Formula & Space group & Case & Method & Result \\
\hline
InGaSe$_2$ & R3m, no. 160 & - & SevenNet-0+D3(BJ) (machine-learned potential) & elastic modulus C$_{44}$ 7.91 GPa \\
fluorite-type scandium dihydride & - & - & r²SCAN & elastic modulus C$_{44}$ 86.95 GPa; ν (Hill average) 0.202; v$_L$ (polycrystal) 8.397 km/s; polycrystalline transverse sound velocity 5.134 km/s; θ$_D$ from the mean sound velocity 809.8 K \\
In2GaAlSe6 & P-6m2 & - & SevenNet-l3i5 (machine-learned potential) & elastic modulus C$_{44}$ 22.79 GPa \\
K$_4$PBr & R-3m, no. 166 & at the lattice parameters of K$_4$PCl & PET-OMAD-S (machine-learned potential) & elastic modulus C$_{44}$ 7.10 GPa \\